Computed values

Task: estimate the DD-PBE0 on HSE06 geometries result for Lu incorporated on the Hf sublattice complexed with La incorporated on the Hf sublattice (LuHf–LaHf) in monoclinic HfO<sub>2</sub> (charge -1, spin 1/2, about C1 symmetry, nucleus: Hf with 7 O at 2.01 to 2.32 Å, 2.07 Å from the atom with the most spin) (remark: this charge is never the stable one; the isotropic part lacks core polarization).
Answer: A<sub>iso</sub>(¹⁷⁷Hf) -23.9 MHz and axial part (A∥ − A<sub>iso</sub>)/2 of the ¹⁷⁷Hf hyperfine tensor -1.00 MHz